Computed values

With AM05, we obtain for the (001) surface of Tl2HgBr4 (C2/m) (7.7 Å film) an ionization energy of 5.59 eV.

With GGA-PBEsol, we obtain for the (010) facet of copper molybdate-III (d_slab = 4.8 Å) (remark: not the ground state; doubtful) an ionization energy of 6.43 eV.